{"formula": "Sr6NiGa", "sg": "Amm2", "xc": "r2SCAN", "Sr 4d partial density of states at the Fermi level per eV per Sr atom": 0.67, "Ni 3d partial density of states at the Fermi level per eV per Ni atom": 0.52, "Ga 4s partial density of states at the Fermi level per eV per Ga atom": 0.023, "Ga 4p partial density of states at the Fermi level per eV per Ga atom": 0.68}
{"formula": "hexagonal NbNaB4", "sg": "P6/mmm, No. 191", "xc": "r2SCAN", "Nb 4d partial density of states at the Fermi level per eV per Nb atom": 0.16, "B 2p partial density of states at the Fermi level per eV per B atom": 0.048}
{"formula": "MgPt2Ag", "sg": "P4/mmm", "xc": "r2SCAN", "Pt 5d partial density of states at the Fermi level per eV per Pt atom": 0.36, "Ag 4d partial density of states at the Fermi level per eV per Ag atom": 0.064}
{"formula": "tetragonal ZnCu4NiMg2", "sg": "P4/mmm, No. 123", "xc": "r2SCAN", "Ni 3d partial density of states at the Fermi level per eV per Ni atom": 0.71, "Cu 3d partial density of states at the Fermi level per eV per Cu atom": 0.086, "Zn 3d partial density of states at the Fermi level per eV per Zn atom": 0.005}
{"formula": "rhombohedral MoTa6", "sg": "R-3m, No. 166", "xc": "r2SCAN", "Ta 5d partial density of states at the Fermi level per eV per Ta atom": 0.96, "Mo 4d partial density of states at the Fermi level per eV per Mo atom": 0.75}
{"formula": "Ta4Nb5Mo", "sg": "P4/mmm", "xc": "r2SCAN", "Ta 5d partial density of states at the Fermi level per eV per Ta atom": 1.10, "Nb 4d partial density of states at the Fermi level per eV per Nb atom": 1.05, "Mo 4d partial density of states at the Fermi level per eV per Mo atom": 0.72}
{"formula": "monoclinic Ga2AuSr8", "sg": "Cm, No. 8", "xc": "r2SCAN", "Sr 4d partial density of states at the Fermi level per eV per Sr atom": 0.49, "Au 5d partial density of states at the Fermi level per eV per Au atom": 0.023, "Ga 4s partial density of states at the Fermi level per eV per Ga atom": 0.017, "Ga 4p partial density of states at the Fermi level per eV per Ga atom": 0.83}
{"formula": "rhombohedral AlCuNiCa", "sg": "R3m, No. 160", "xc": "r2SCAN", "Ca 3d partial density of states at the Fermi level per eV per Ca atom": 0.28, "Ni 3d partial density of states at the Fermi level per eV per Ni atom": 0.49, "Cu 3d partial density of states at the Fermi level per eV per Cu atom": 0.11, "Al 3p partial density of states at the Fermi level per eV per Al atom": 0.73}
{"formula": "monoclinic TaTe2", "sg": "C2/m, No. 12", "xc": "r2SCAN+rVV10", "Ta 5d partial density of states at the Fermi level per eV per Ta atom": 0.035, "Te 5s partial density of states at the Fermi level per eV per Te atom": 0.00, "Te 5p partial density of states at the Fermi level per eV per Te atom": 0.009}
{"formula": "tetragonal Ga4Zn3PdSr2", "sg": "P-4m2, No. 115", "xc": "r2SCAN", "Sr 4d partial density of states at the Fermi level per eV per Sr atom": 0.54, "Pd 4d partial density of states at the Fermi level per eV per Pd atom": 0.30, "Zn 3d partial density of states at the Fermi level per eV per Zn atom": 0.014, "Ga 4s partial density of states at the Fermi level per eV per Ga atom": 0.059, "Ga 4p partial density of states at the Fermi level per eV per Ga atom": 0.55}
{"formula": "Pd5Zn2", "sg": "C2/c", "xc": "r2SCAN", "Pd 4d partial density of states at the Fermi level per eV per Pd atom": 0.39, "Zn 3d partial density of states at the Fermi level per eV per Zn atom": 0.005}
{"formula": "rhombohedral In2Hf5C3", "sg": "R-3m, No. 166", "xc": "r2SCAN", "Hf 5d partial density of states at the Fermi level per eV per Hf atom": 0.33, "In 5s partial density of states at the Fermi level per eV per In atom": 0.029, "In 5p partial density of states at the Fermi level per eV per In atom": 0.12, "C 2p partial density of states at the Fermi level per eV per C atom": 0.036}
{"formula": "rhombohedral Al4Pt2V", "sg": "R-3m, No. 166", "xc": "r2SCAN", "V 3d partial density of states at the Fermi level per eV per V atom": 1.10, "Pt 5d partial density of states at the Fermi level per eV per Pt atom": 0.15, "Al 3p partial density of states at the Fermi level per eV per Al atom": 0.20}
{"formula": "orthorhombic Ga2Zn9Mg3", "sg": "Immm, No. 71", "xc": "r2SCAN", "Zn 3d partial density of states at the Fermi level per eV per Zn atom": 0.007, "Ga 4s partial density of states at the Fermi level per eV per Ga atom": 0.062, "Ga 4p partial density of states at the Fermi level per eV per Ga atom": 0.34}
{"formula": "monoclinic PuCuKTeS2", "sg": "P2_1/m, No. 11", "xc": "r2SCAN+rVV10", "Cu 3d partial density of states at the Fermi level per eV per Cu atom": 0.14, "Pu 6d partial density of states at the Fermi level per eV per Pu atom": 0.075, "Pu 5f partial density of states at the Fermi level per eV per Pu atom": 1.81, "Te 5s partial density of states at the Fermi level per eV per Te atom": 0.004, "Te 5p partial density of states at the Fermi level per eV per Te atom": 0.27, "S 3p partial density of states at the Fermi level per eV per S atom": 0.040}
{"formula": "monoclinic Ga2InBa2", "sg": "C2/c, No. 15", "xc": "r2SCAN", "Ba 5d partial density of states at the Fermi level per eV per Ba atom": 0.60, "In 5s partial density of states at the Fermi level per eV per In atom": 0.055, "In 5p partial density of states at the Fermi level per eV per In atom": 0.42, "Ga 4s partial density of states at the Fermi level per eV per Ga atom": 0.050, "Ga 4p partial density of states at the Fermi level per eV per Ga atom": 0.55}
{"formula": "rhombohedral AgZrB", "sg": "R3m, No. 160", "xc": "r2SCAN", "Zr 4d partial density of states at the Fermi level per eV per Zr atom": 0.66, "Ag 4d partial density of states at the Fermi level per eV per Ag atom": 0.032, "B 2p partial density of states at the Fermi level per eV per B atom": 0.074}
{"formula": "trigonal Zr4CSb2N", "sg": "P-3m1, No. 164", "xc": "r2SCAN", "Zr 4d partial density of states at the Fermi level per eV per Zr atom": 0.60, "C 2p partial density of states at the Fermi level per eV per C atom": 0.096, "Sb 5s partial density of states at the Fermi level per eV per Sb atom": 0.013, "Sb 5p partial density of states at the Fermi level per eV per Sb atom": 0.44, "N 2p partial density of states at the Fermi level per eV per N atom": 0.069}
{"formula": "monoclinic Pd3IrB2", "sg": "C2/m, No. 12", "xc": "r2SCAN", "Ir 5d partial density of states at the Fermi level per eV per Ir atom": 0.33, "Pd 4d partial density of states at the Fermi level per eV per Pd atom": 0.25, "B 2p partial density of states at the Fermi level per eV per B atom": 0.12}
{"formula": "PrCo2Ge2", "sg": "I4/mmm", "xc": "r2SCAN", "Pr 5d partial density of states at the Fermi level per eV per Pr atom": 0.59, "Co 3d partial density of states at the Fermi level per eV per Co atom": 0.76, "Ge 4s partial density of states at the Fermi level per eV per Ge atom": 0.027, "Ge 4p partial density of states at the Fermi level per eV per Ge atom": 0.23}
{"formula": "orthorhombic Zn2IrSc", "sg": "Pmmn, No. 59", "xc": "r2SCAN", "Sc 3d partial density of states at the Fermi level per eV per Sc atom": 0.64, "Ir 5d partial density of states at the Fermi level per eV per Ir atom": 0.36, "Zn 3d partial density of states at the Fermi level per eV per Zn atom": 0.009}
{"formula": "cubic AlIrFeNb", "sg": "F-43m, No. 216", "xc": "r2SCAN", "Nb 4d partial density of states at the Fermi level per eV per Nb atom": 0.29, "Fe 3d partial density of states at the Fermi level per eV per Fe atom": 0.45, "Ir 5d partial density of states at the Fermi level per eV per Ir atom": 0.23, "Al 3p partial density of states at the Fermi level per eV per Al atom": 0.14}
{"formula": "Mo2Fe", "sg": "I4/mcm", "xc": "r2SCAN", "Mo 4d partial density of states at the Fermi level per eV per Mo atom": 0.98, "Fe 3d partial density of states at the Fermi level per eV per Fe atom": 0.92}
{"formula": "Pd8Sn2P", "sg": "C2/m", "xc": "r2SCAN", "Pd 4d partial density of states at the Fermi level per eV per Pd atom": 0.23, "Sn 5s partial density of states at the Fermi level per eV per Sn atom": 0.041, "Sn 5p partial density of states at the Fermi level per eV per Sn atom": 0.41, "P 3p partial density of states at the Fermi level per eV per P atom": 0.36}